Computed values

monoclinic RbCrI3(100) in C2/m, film 13.6 angstroms in thickness
functional: DFT-HSE06
remark: doubtful: the cell's symmetry or starting geometry may have kept it from a lower structure
EA: 3.2 eV

trigonal RbLiRhF6(11-20) in P312, film 10.5 angstroms in thickness
functional: r2SCAN+rVV10
EA: 6.8 eV

tetragonal Ag2CdSiS4(100) in I-42m, film 8.3 angstroms in thickness
functional: DFT (LDA)
EA: 5.6 eV

rhombohedral Hg2Zn3Te5(11-20) in R3m, film 8.8 angstroms in thickness
functional: DFT-HSE06
EA: 3.7 eV

K2PtSb2 in Cmcm, (010) surface, 14.5 Å film
functional: DFT-r2SCAN
EA: 1.9 eV

rhombohedral Al5P3AsSb(11-20) in R3m, film 8.0 angstroms in thickness
functional: DFT (LDA)
EA: 4.5 eV

tetragonal potassium borohydride (KBH4) in P4_2/nmc, (100) slab, film 9.3 angstroms in thickness
functional: DFT (LDA)
EA: 1.4 eV

PtSe2Br2, two-dimensional crystal
functional: TASK
EA: 5.3 eV

Rb2PtH6 in Fm-3m, (110) surface, 6.0 Å film
functional: TPSS
EA: 1.0 eV

cubic thallium chloride (TlCl) in Fm-3m, (001) slab, film 15.8 angstroms in thickness
functional: DFT-PBEsol
EA: 3.0 eV

germanium dioxide (GeO2), film, in (001) orientation,, thickness of about 10 Å, with substitution of the outermost O by S
functional: DFT-r2SCAN
EA: 4.8 eV

RbMgAgTe2, film, in (100) orientation,, thickness of about 9 Å, with substitution of the outermost Te by Se
functional: LDA+SOC
EA: 3.2 eV

cubic Ba2OsH6(111) in Fm-3m, film 13.8 angstroms in thickness
functional: N12-SX
EA: 1.1 eV

BiAlO3 in Pnma, (100) surface, 8.1 Å film
functional: BEEF-vdW
EA: 3.3 eV

tetragonal KTlCl4(101) in I4_1/a, film 12.6 angstroms in thickness
functional: WC
EA: 4.7 eV

hexagonal SiGe(0001) in P-6m2, 12.9 Å layer with hydrogen surface passivation
functional: DFT-PBEsol
EA: 3.7 eV